Computed values

When the neutral silver vacancy (V_Ag) in AuAgS4 (P2/c) (cell size N_atoms = 24) is calculated with HSE06 hybrid DFT, the theoretical largest Eg near the Fermi energy is 0.972 eV and the theoretical HOMO-LUMO gap is 0.000 eV.